Calculated properties

F-decorated O vacancy near the interface of amorphous Al₂O₃ on amorphous SiO₂, 5.2 angstroms inside the Al₂O₃ (amorphous) from interface 1 by r2SCAN meta-GGA (remark: one site in one model; a nearby site is lower; a lower state of another sort isn't counted; includes a wider rearrangement of the stack; a lower structure may be missing; not checked against measurements) => E_reaction (passivation, F₂ reservoir) at EF = E_midgap of amorphous Al₂O₃, negative for exothermic -5.38 eV, ΔE_pass for HF → passivated defect + 1/2 H₂, EF at midgap of a-Al₂O₃ (negative = exothermic) -2.57 eV
thermal ALD of Cu on Cu(111) from [Cu(Me-amd)]2, then NH3, then H2, doses: 10 Pa for 2 s then 100 Pa for 10 s then 100 Pa for 10 s, with 5 s purges, Me-amd: N,N'-dimethylacetamidinate by a mean-field microkinetic model on r2SCAN+rVV10//rev-vdW-DF2 (worse than guessing on published processes) (remark: this model missed its lab check; the precursor already loosens a ligand as it lands; the model has no sink for the precursor's carbon, so any that stays limits growth; unlimited, CVD-like growth from an endless supply of gas, with solid C favoured) => net areal density of Cu atoms added per cycle at 400 °C 240000 atoms/nm²
diffusion of the Si self-interstitial along the (114)[1-10] symmetric tilt grain boundary in C11b MoSi2 by DFT (PBEsol) (remark: not checked against measurements) => migration barrier in the easiest direction minus the bulk's, plus the segregation energy -3.39 eV
HfZrO4 [P21], Zn on Hf's site, an ordered alloy, with the pure elements as reservoirs by HSE06 hybrid DFT (remark: a hybrid suits this metal reservoir poorly; not checked against measurements) => defect formation energy at the valence band maximum (q = +2) 7.87 eV
m-zirconium oxide, Si substituting for Zr paired with Si substituting for Zr, charge -1, spin 1/2, about C1 symmetry, nucleus: Zr with 7 O at 2.03 to 2.31 Å, 5.79 Å from the atom with the most spin by r2SCAN on HSE06 geometries (remark: hardly checked against measurements for such a metal; this charge is never the stable one; much of the isotropic part may be the PAW potential's error; the isotropic part is numerically unsure by about 3 MHz; the orbital term is left out, and may be large; the isotropic part lacks core polarization; in a test radical the isotropic part was over 25% off the all-electron value) => ⁹¹Zr isotropic hyperfine coupling constant -6.59 MHz
clean (100) surface of germanium with p(2×2) ordering of buckled dimers, surface Ge atom (bonded to 3 Ge, and to Mo of the adsorbate; 1.8 Å below the adsorbate-free surface's top heavy atom) beside the adsorbed product of the step MoO2Cl* → MoO2* + Cl* (earlier: MoO2Cl2 dissociates at its bond to Cl), surface concentration Γ = 0.78 nm⁻² by r2SCAN+rVV10 (remark: the product may have lower forms) => length of the shortest germanium–germanium bond 2.43 angstrom, maximum Ge–Ge bond length 2.45 angstrom, Ge(surface)-Mo(adsorbate) bond distance 2.55 angstrom
reaction Ni(CH2CHCH2)(Cp)* → Ni(cyclo[CCHCHCHCH])(CH2CHCH2)* + H* on Ni-terminated δ-Ni2Si(100) (axes b < a < c) precovered with 13.4 Si per nm², slab cell with a surface area of 1.05 nm² by harmonic transition-state theory on RPBE//rev-vdW-DF2 (remark: the surface itself rearranges; DFT didn't follow the whole path; may be too fast, as any rise to the separated fragments isn't counted) => log10 kf(200 °C) in s⁻¹ 1.1, log10 kf(300 °C) in s⁻¹ 3.1, log10 kf(400 °C) in s⁻¹ 4.5, log10 of the reactive sticking coefficient at 300 °C -7.4
hydroxylated α-Al2O3(0001), with 15.3 bridging OH per nm², N atom (in a molecule with no bond to the surface; bonded to C and N; accepting 2 H bonds from O) of intact adsorbed 1,2,4-triazole, coverage 0.73 per nm² by PBEsol ΔSCF on r2SCAN+rVV10 geometries => N 1s BE (vs. E_vac of the adsorbate-free surface, one-point calibration to experiment) 404.51 eV
α-cristobalite SiO2(101) with 4.9 single silanols per nm², reaction O-H* + Al2Me6 → O-Al2Me5* + CH4 (first ligand exchange), 1.63 nm² cell by r2SCAN+rVV10 (remark: not checked against measurements) => reactant adsorption energy (negative if bound) -0.67 eV, reaction energy after byproduct desorption, relative to the separated reactants -2.45 eV, ΔE_rxn (separated reactants → separated products, best site found) -2.70 eV, net energy change for adsorption plus surface reaction, starting from separated reactants and excluding product desorption -2.62 eV, energy change on desorption of the product molecule (adsorbed → gas) 0.17 eV
a-GaZnO (Ga:Zn = 1:2), O atom (of a hydroxyl; neighbours Ga at 2.04 Å (which has 5 O), Zn at 2.08 Å (4 O); H at 0.979 Å; 0.98 Å from the defect) at interstitial H (charge +1; as a hydroxyl; nearest metals Ga at 2.4 Å, Zn at 2.5 Å, Zn at 2.6 Å, Zn at 2.8 Å and Ga at 2.9 Å) by LAK ΔSCF on r2SCAN geometries (remark: a learned potential made the glass; includes a lasting rearrangement of the glass; without the cell's charged background, about 0.2 eV higher per unit of positive charge) => O 1s core-level shift (CLS) from the mean O binding energy in the pristine film 1.12 eV
*AlH(CH₃)₂ + *RuF₅ → *AlH(CH₃)₂F + *RuF₄ on the mixed Al/Ru-terminated RuAl(110) surface by RPBE//rev-vdW-DF2 (remark: this method puts whole depositions too far uphill) => surface reaction energy ΔE, each adsorbate in its own cell -0.89 eV
hydroxylated m-HfO₂(1̄11) surface with terminal OH, bridging OH and H₂O coverages of 2.3, 2.3 and 2.3 nm⁻², C atom (bonded to H and 2 C) of intact adsorbed acetylacetone (enol), surface concentration Γ = 0.76 nm⁻² by HSE06 ΔSCF on r2SCAN+rVV10 geometries (remark: its lab check passed, but had no case like this; at best metastable, as a reacted form is lower) => C 1s BE (vs. E_vac of the adsorbate-free surface, one-point calibration to experiment) 290.45 eV
nickel monoaluminide [No. 221], adsorbed O* on the (110) facet, unreconstructed, with the step along [1-11], on the vicinal (5 4 -1) surface with terraces 10.5 Å wide, one O per 9.9 Å of step, with O at the step, bonded to 1 Al of the step's foot, 1 Al of the step's edge, 1 Al of the terrace and 1 Ni of the step's foot by DFT (PBEsol) (remark: not checked against measurements; on a coarse k-mesh; may be a saddle) => energy above the most favorable binding site at the step 0.31 eV
gaseous PH(NEt2)2, name: bis(diethylamino)phosphine by binary-encounter-Bethe (BEB) theory on Hartree-Fock orbitals with an ωB97M-V threshold (remark: not checked against measurements) => energy of the electron-impact ionisation cross-section maximum 75 eV
TaN(001)/a-SiO₂/TaN(001) (+4.0 O/nm²), interstitial O (3.3 Å into the electrode from the electrode's outer plane; nearest its centre are O at 0.0 Å, Ta at 2.0 Å and Ta at 2.0 Å) in a stack by PBEsol on r2SCAN geometries (remark: atoms' shifts narrowly missed their lab check; one small model of the interface; includes a wider rearrangement of the stack) => change in Ta 4f binding energy on introducing the defect (initial-state model, 2-atom average at 2.0 Å from the defect centre) 0.23 eV, defect-induced Ta 4f XPS binding energy shift in the initial-state approximation for the one atom of the lower-valued of 2 types located 2.1 Å from the center of the defect -0.30 eV, defect-induced Ta 4f BE shift without final-state effects (one atom 2.1 Å from the defect center, higher signed value of the 2 site types there) -0.23 eV, defect-induced initial-state ΔEB(N 1s) for one atom at a distance of 2.3 Å from the defect center -1.10 eV, initial-state N 1s core-level shift (CLS) in binding energy due to the defect for a single atom at 2.4 Å from its centre (3rd highest in value of 3 inequivalent sites there) -1.15 eV, defect-induced ΔEB(N 1s) (initial state, one atom 2.4 Å from the defect center, 2nd highest of 3 distinct values there) -0.85 eV
As on Si's site near the interface of SiO2 on Si0.75Ge0.25(001) strained to Si, 1.2 Å into the amorphous SiO2 from interface 1, at a site bonded to 4 O, Fermi level at the VBM of Si0.75Ge0.25, against grey As and Si by HISS (remark: one site in one model; includes a wider rearrangement of the stack; the defect moves or rebonds away from this site; not checked against measurements) => formation energy of the defect with charge q = -1 6.38 eV
aqueous-phase TS2 for Si-O bond dissociation of the organosilicate low-k dielectric cluster Si(CH₃)₂(OH)-OSiH₃ by H₂F₃⁻, 3 further explicit waters, etchant at 1 mol/L, associative path; at this point: Si-O breaks and H transfer by B3LYP-D4/C-PCM => internuclear distance of the scissile Si–O bond to the leaving group 1.932 angstrom, unsigned wavenumber of the imaginary mode 545 cm⁻¹
trinickel silicide [No. 221], interstitial Ar atom, another low-energy configuration, substitutional Ar on the Si sublattice with the ejected Si left off-lattice, Ar with 10 Ni and 2 Si neighbors and 0.53 Å from the closest Si site of the perfect crystal by PBEsol on rescaled r2SCAN geometries (remark: not checked against measurements; the lowest interstitial has a host atom off its site, which may take a high barrier to reach; the small cell strains the interstitial, raising its energy) => energy above the r2SCAN most stable configuration, Ar neighboured by 11 Ni and 1 Si with one Si atom shifted from its own site to an Ni site and host Ni displaced, ZPE not included 0.02 eV
Si [Fd-3m], Zr on Si's site at the 90° Shockley partial, Burgers vector 1/6⟨112⟩, line along ⟨110⟩, glide plane (111), core structure: glide set, with the double-period reconstruction, one defect per 15.4 Å of line by HSE06 on r2SCAN geometries (remark: not checked against measurements) => most stable charge state at the dislocation core with the Fermi level at mid-gap 0.00 e, most stable charge state in the bulk with the Fermi level at mid-gap 0.00 e
C₂H₂ on Si-terminated Mo₃Si(110) with 17.7 preadsorbed Si atoms per nm², slab cell with a surface area of 1.35 nm² by rev-vdW-DF2 (remark: this method missed its lab check on clean surfaces; the search may have missed a lower arrangement of the layer) => adsorption energy E_ads (negative = bound) -2.38 eV, change in adsorbate binding energy from the clean surface (positive = weakened, negative = strengthened) -0.08 eV
first intermediate in the aqueous cleavage of the Si-Si bond of SiH(SiH3)(OH)-SiH3 (a cluster model of silicon) by OH⁻ with N(CH3)4⁺, 3 further explicit waters, etchant at 1 mol/L, its parts already together, associative path; at this point: adduct by B3LYP-D4/C-PCM => Si–Si distance to the leaving group 2.356 angstrom
vacant Al site close to the coherent, pseudomorphic Al₀.₅Ga₀.₅N/GaN(0001) interface, Ga-polar (0001) GaN/Al₀.₅Ga₀.₅N interface 1, 1.6 Å into the Al₀.₅Ga₀.₅N, site with 4 N bonds by HSE06 hybrid DFT (remark: one site in one model; a broken-symmetry spin state) => integrated spin density in charge state +1 0.00 μ_B, smallest N-N interatomic distance across the vacant site (charge state +1) 3.53 angstrom, maximum Hirshfeld spin moment on a single atom (N), charge state +1 0.76 μ_B
an extra Ta atom in amorphous Pd80Si20, relaxed from the largest voids, mean over sites by r2SCAN meta-GGA (remark: not checked against measurements; a learned potential made the glass; other atoms move most in some hops) => transition-state solution energy for the easiest hop, relative to bulk tantalum 0.70 eV
iridium dioxide [No. 136], cleavage fracture on (100) planes, rutile structure, cleaved between atomic layers 0.53 Å apart, both surfaces O-terminated by r2SCAN meta-GGA (remark: r2SCAN probably overstates the clean faces' magnetism) => maximum local magnetic moment at a rigid opening of 2.6 Å 0.29 μ_B, maximum local magnetic moment at a rigid opening of 3.6 Å 0.30 μ_B, largest local moment μ_max in the unrelaxed, widely separated halves 0.30 μ_B